Simulation summary

| Crystal | Space group | measured | Functional | Result |
|---|---|---|---|---|
| cubic LiDyPdBi | F-43m | - | r²SCAN | crystallographic density D_x 9.90 g/cm3; formation energy ΔE_cp relative to the most competing phases 288 meV atom⁻¹; DOS(E_F) 0.52 per eV per atom |
| trigonal Cu3CdSeI3 | P-3m1 | - | r2SCAN+D4 | crystallographic density D_x 5.80 g/cm3; formation energy ΔE_cp relative to the most competing phases 104 meV atom⁻¹ |
| cubic calcium scandium germanate | Ia-3d | - | r²SCAN | crystallographic density D_x 4.21 g/cm3; formation energy ΔE_cp relative to the most competing phases -67 meV atom⁻¹; atomization energy per atom 5.94 eV per atom |
| 3R-gallium selenide | - | GaSe (phase not stated): density = 5.03 g/cm³ (298 K) | r2SCAN+rVV10 | crystallographic density D_x 5.03 g/cm3; formation energy ΔE_cp relative to the most competing phases -90 meV atom⁻¹; atomization energy per atom 3.54 eV per atom |
| alpha-Na2B4O7 | P-1 | density = 2.27 g/cm³ (298 K, crystalline) | r2SCAN+rVV10 | crystallographic density D_x 2.35 g/cm3; formation energy ΔE_cp relative to the most competing phases 14 meV atom⁻¹; atomization energy per atom 6.20 eV per atom |
| trigonal CeHg3Se2F6 | P-3m1 | - | r2SCAN+D4 | crystallographic density D_x 6.34 g/cm3; formation energy ΔE_cp relative to the most competing phases 63 meV atom⁻¹ |
| Y2MgZnSn2 | Immm | - | r²SCAN | crystallographic density D_x 5.75 g/cm3; formation energy ΔE_cp relative to the most competing phases 57 meV atom⁻¹; DOS(E_F) 0.31 per eV per atom |
| trigonal AlTeBr3Cl4 | P3 | - | r2SCAN+D4 | crystallographic density D_x 2.91 g/cm3; formation energy ΔE_cp relative to the most competing phases 44 meV atom⁻¹ |
| tetragonal BaHgSiTe4 | I-4 | - | r2SCAN+rVV10 | crystallographic density D_x 5.86 g/cm3; formation energy ΔE_cp relative to the most competing phases 17 meV atom⁻¹; atomization energy per atom 3.25 eV per atom |
| rhombohedral Yb2P | R-3m | - | r²SCAN | crystallographic density D_x 7.01 g/cm3; formation energy ΔE_cp relative to the most competing phases 166 meV atom⁻¹; atomization energy per atom 3.50 eV per atom; DOS(E_F) 2.65 per eV per atom |
| monoclinic TiNbS6 | Cm | - | r2SCAN+D4 | crystallographic density D_x 3.64 g/cm3; formation energy ΔE_cp relative to the most competing phases 10 meV atom⁻¹ |
| cubic CoSbTe | P213 | CoSbTe (marcasite type, Pnnm): density = 8.11 g/cm³ (298 K, X-ray density) | r²SCAN | crystallographic density D_x 8.39 g/cm3; formation energy ΔE_cp relative to the most competing phases 43 meV atom⁻¹; atomization energy per atom 3.32 eV per atom |